Calculated properties

[r²SCAN+rVV10] α-As2Te3, Er at the As position, 4i lattice site, nearest-neighbour shell of 6 Te atoms, mean separation 2.87 Å (remark: this charge state isn't settled): distance from the Er atom to its nearest neighbour, Te (charge 0) = 2.99 Å, displacement of the Er atom from the lattice site (charge 0) = 0.13 Å